ZrTiPd2Cu2Al2 (P-4m2), neutral Cu antisite on the Pd site, supercell size: 32 atoms, reference: pure elements by PET-OMAD-S (machine-learned potential) => E_f 0.96 eV
Ti2B (C2/m) by SevenNet-l3i5 (machine-learned potential) => bulk elastic modulus 149 GPa
MnGaSi (I4/mmm) by PBEsol+DMFT => largest local d moment surviving at long times in the paramagnet 0.302 μB, largest instantaneous d-shell magnetic moment 1.816 μB, quasiparticle mass enhancement 1/Z 1.304
Ni3InAl2 (P4/mmm), (101) facet, t_film = 11.1 Å by HSE => D(E) averaged from about 0.2 eV below to about 0.2 eV above EF 0.308 states/eV per atom
NaIO3 (Pnma), (100) facet, t_film = 12.8 Å by r2SCAN+rVV10 => ionization potential (IP) 7.32 eV
Hf6GeAs2 (P31m), Zr substituting for Hf (12-fold site), 1 in 18 by GGA-PBEsol => substitution energy E_sub -0.10 eV
Cu2NiPd4 (C2/m) by DFT-LDA => net magnetization 0.14 μB per atom
TiTa2VC3 (R3m), B substituting for C (next to 3 Ta and 3 V), substitution level 1/12 by PET-OMat-S (machine-learned potential) => substitution energy E_sub 0.41 eV
Ba2In3Bi2 (C2/m), (100) facet, t_film = 5.8 Å by HSE12s (remark: doubtful: the k-mesh, or the interpolation on it, may be too coarse) => workfunction 3.18 eV
Ga4AlN3P2 (C2), (100) surface, 7.7 Å film by HISS (remark: doubtful: the cells may differ in a second way, such as a distortion that only some of them made, so their differences needn't come from the stated change) => calculated energy gap 1.84 eV
L12 Fe3Ga (Pm-3m), Ni substituting for Ga, substitution level 1/8 by GGA-PBEsol => substitution energy E_sub 1.05 eV
CoTi2Si2 (P4/mbm), (100) facet, t_film = 11.8 Å by HSE => D(E) averaged from about 0.2 eV below to about 0.2 eV above EF 0.296 states/eV per atom
Hf2Nb2CN3 (P4/mmm), Ti substituting for Hf (next to 6 N), substitution level 1/8 by HSE => D(E) averaged from about 0.4 eV below to about 0.4 eV above EF 0.341 states/eV per atom
NbNiSi (Imma), neutral Nb-site vacancy, 36-site supercell by GGA-PBEsol => D(E) averaged from about 0.4 eV below to about 0.4 eV above EF 0.660 states/eV per atom
Ag7Cu2 (P-1), (001) facet, t_film = 12.0 Å by r²SCAN => surface energy per unit area 1.19 J/m2
TiMo2Al (F-43m), (110) facet, t_film = 8.8 Å by GGA-PBEsol => calculated energy gap 0.00 eV
Ba4LaSn3O12 (Im-3m), neutral Ar interstitial, 40-atom cell, from the pure elements by DFT-LDA (remark: doubtful: it includes the strain energy of another functional's geometry) => E_f 3.86 eV
LaSnSe (P4/nmm), (100) facet, t_film = 4.2 Å by r²SCAN => surface energy per unit area 0.57 J/m2
Sc4Ir3 (R-3m) by r2SCAN+SOC => average volume per atom 18.6 Å3/atom
SrAgCu2 (R3m) by r²SCAN => D(E) averaged from about 0.2 eV below to about 0.2 eV above EF 0.351 states/eV per atom, average band velocity magnitude at EF 7.130 10⁵ m/s
Ta4Ru2NiPdSn4 (I-4) by r²SCAN => bulk elastic modulus 171 GPa
Ti2MnFeRh2Al2 (P-4m2), neutral Mn-site vacancy, 32-site supercell by HSE => D(E) averaged from about 0.4 eV below to about 0.4 eV above EF 0.050 states/eV per atom, electron spin polarization in an energy window around EF 5.50 %, net spin magnetic moment per cell 5 μB, largest local magnetic moment (spin contribution) 3.894 μB
Ga7P6As (R3m), neutral Ga antisite on the P site (site 1 of 6), 42-site supercell by r²SCAN => mean radial displacement of the defect's first coordination shell (positive outward) 0.064 Å, max. displacement of host atoms 0.105 Å
Hf4AlC2Te (P-6m2), (11-20) facet, t_film = 5.0 Å by optB88-vdW => workfunction 3.99 eV